Compound & Symmetry & Theory & V/N [Å³/atom] \\
\hline
Cd(SeH)Br & C2/m & r2SCAN+rVV10 & 26.1 \\
Rb2US4 & I4/mmm & r2SCAN+rVV10 & 31.0 \\
Sb6O13 & P21/m & r2SCAN & 14.4 \\
Au4AlP10 & R3m & r2SCAN & 18.8 \\